Computed values

clean TiN(100) surface, reaction Ru(tmm)(CO)3 → Ru(tmm)(CO)2* + CO* (Ru(tmm)(CO)3 = tricarbonyl(trimethylenemethane)ruthenium) at a full inhibitor layer of 1-octanethiol (bound by OctSH → C8H17S* + ½ H2; 5.6 per nm²), less one molecule per cell,, 1.78 nm² cell, gas at 10 Pa
functional: transition-state theory on optB88-vdW//r²SCAN+rVV10
remark: not checked against measurements; a higher saddle may lie on the way; from a constrained structure, not a true saddle; the reference layer relaxed to a lower form; with estimated vibrations
log10 of the rate constant of the reverse reaction in s⁻¹ at 250 °C: 5.1